We ran r2SCAN+rVV10 with HSE06 band edges on cubic GaSb(110)/cubic Y2O3(110) and found that its hole barrier from GaSb into Y2O3 is 2.74 eV and its electron barrier from Y2O3 into GaSb is -2.33 eV.

When the tetragonal TiAlN2(001) [rock salt (100)]/sodalite-type Ca4Al6O13(100) interface is calculated with r2SCAN+rVV10, the minimum atom–atom distance between film and substrate is 1.83 Å and the potential step due to the interface dipole is 1.26 eV.

When Fm-3m TaN(100) on P63/mmc BaAgP(10-10) is calculated with r2SCAN+rVV10 (remark: this method failed a lab check: work of separation), the work per unit area to separate the interface into two free surfaces is 0.84 J m-2.

When hexagonal ZnO(11-20)/tetragonal TmOI(001) is calculated with r2SCAN+rVV10 with HSE06 band edges (remark: 4f levels left out), the hole barrier from ZnO into TmOI is 0.29 eV and the electron barrier from TmOI into ZnO is -1.20 eV.